DFT results

At the r2SCAN+rVV10 level, Sn2ZrF8 in C2/m (remark: doubtful: it includes the strain energy of another functional's geometry) shows a formation energy of -3.15 eV/atom. At the vdW-DF-cx level, Br_{I} (site 3 of 3) in LuSbI6 in C2 (1 out of 24) (remark: doubtful: it includes the strain energy of another functional's geometry) shows a substitution energy of -0.32 eV. According to DFT-LDA, neutral Vac_{U} in UWB4 in Cmmm (24 atoms/cell) (remark: doubtful) has a net spin moment of the cell of 0.969 μB. According to HSE06 hybrid DFT, a (11-20)-oriented surface of ruthenium trioxide in P6322 (slab thickness = 4.7 Å) (remark: doubtful) has a computed band gap of 0.29 eV. At the r2SCAN meta-GGA level, Ta substituting for Ti in Ti2VMo2 in R-3m (1 in 14) shows a lattice constant a of 4.426 Å, a lattice constant c of 13.65 Å, a mean distance from the doped site to its 14 nearest neighbours of 2.910 Å and a change in volume per atom of 0.270 %. At the r2SCAN meta-GGA level, neutral In_{Rh} in SrRhZnIn in R3m (32 atoms/cell) (remark: doubtful: the average over energy may be far from the value at the Fermi level itself, and can even change the other way) shows a density of states within about 0.4 eV of the Fermi level of 0.531 states/eV per atom. At the SG4 level, the (11-20) surface of BaRhZn2 in R3m (4.4 Å film) shows a density of states within about 0.2 eV of the Fermi level of 0.395 states/eV per atom. According to r2SCAN meta-GGA, neutral Vac_{Ag} in Mg5Ag2Zn in Pbam (32 atoms/cell) has a density of states within about 0.4 eV of the Fermi level of 0.283 states/eV per atom. According to DFT (PBEsol), a (010)-oriented surface of Ga3AlBAs5 in Cm (slab thickness = 7.7 Å) has an ionization energy of 5.04 eV. According to vdW-DF-cx, neutral Li_{i} in α-CaB2H8 in Fddd (44-atom supercell, elemental reference states) (remark: doubtful: it includes the strain energy of another functional's geometry) has a formation energy of 0.76 eV. At the HSEsol level, the (001) surface of BaCuAs in P213 (16.5 Å film) shows a computed smallest direct gap of 1.490 eV. At the r2SCAN meta-GGA level, neutral Mo_{Fe} in iron(II) molybdate in F-43m (24 atoms/cell) shows a mean outward shift of the defect site's first shell of neighbours of -0.016 Å and a largest shift of a host atom of 0.050 Å.